Computed values

1. Al2AsBi(110) slab (I-42d), film 10.6 angstroms in thickness: DFT-LDA electron affinity 4.46 eV
2. CaTlTeI, Se substituting for I in a sheet, 1 in 9: DFT-LDA (remark: doubtful) electron affinity 6.02 eV
3. AlIn2N3(100) slab (I-4m2), film 5.1 angstroms in thickness: r²SCAN electron affinity 4.52 eV
4. Y4N2S2Se (C2/m), (010) surface, 7.6 Å film: HISS electron affinity 2.45 eV
5. ordered Rb0.5K0.5BiO2(100) slab (C2), film 16.3 angstroms in thickness: DFT-LDA electron affinity 3.47 eV
6. Br5InTl4(100) slab (I4/m), film 20.7 angstroms in thickness: DFT-LDA electron affinity 3.47 eV
7. TaMoReSe6, Br substituting for Se (next to 1 Mo and 2 Re) in a sheet, 1 in 18: MVS (remark: doubtful) electron affinity 4.44 eV
8. AgS2Y, (001) film, about 12 Å thick, orientation given in the ordered crystal's axes, with tellurium in place of the outermost sulfur: HSE electron affinity 3.65 eV